First-principles data

The initial uptake of bis(tert-butylimido)bis(dimethylamido)molybdenum after the inhibitor butanal (100 Pa; a layer with a one-molecule gap in each cell wherever it stays) on bare TiN(100) surface versus an amorphous Al2O3 surface with 7.2 OH per nm² (partial pressure of the precursor: 10 Pa) was studied in transition-state theory on r2SCAN+rVV10 (no better than guessing on published processes) (remark: this method missed its lab check on sticking probabilities; first steps on ideal surfaces, not a film's selectivity; one patch of a glass that a learned potential made; the limits are for a further step that takes 1 s or no time; the slab has a lower form; this approach missed its lab check on selectivity; uptake on Al2O3 is rough; uptake on TiN(100) is rough), where its lower bound on log10 of the TiN(100):Al2O3 uptake-rate ratio at 250 °C equals -25.0, its lower bound on log10 of the TiN(100):Al2O3 uptake-rate ratio at 350 °C equals -24.0, its upper limit of log10 of the uptake rate on TiN(100) over that on Al2O3 at 250 °C equals -23.6 and its upper limit of log10 of the uptake rate on TiN(100) over that on Al2O3 at 350 °C equals -21.0.